RPA@r2SCAN run on HfScTi4 [P-6, No. 174] (remark: doubtful: the cell and its end members may not have kept one structure) finished: ΔE_mix vs. P-62m ScTi5 and P-62m ScHf5 = 17.05 meV per atom